Calculated properties

[transition-state theory on ωB97M-V//r2SCAN+rVV10] amorphous SiO₂ with 4.1×10¹⁴ OH/cm², reaction O-H* + Ru(tmm)(CO)3 → O-Ru(CO)3(tmm·H)* (Ru(tmm)(CO)3 = tricarbonyl(trimethylenemethane)ruthenium) at a full inhibitor layer of acetic acid (bound by AcOH + OH* → C2H3O2* + H2O; 3.4 per nm²), less one molecule per cell,, 1.45 nm² surface unit cell, gas-phase pressure of 10 Pa (remark: not checked against measurements; one patch of a glass that a learned potential made; the product can fall back, so it assumes a further step that takes 1 s; the slab has a lower form; with estimated vibrations): log10 of the net rate per site in s⁻¹, ignoring competing reactions (150 °C) = -10.0, log10 of the net rate per site in s⁻¹, ignoring competing reactions (250 °C) = -10.5, log10 of the net rate per site in s⁻¹, ignoring competing reactions (350 °C) = -11.1